Simulation summary

[DD-RSH-CAM] AlInLi₂Se₄ (I4̄): calculated minimum direct band gap = 3.825 eV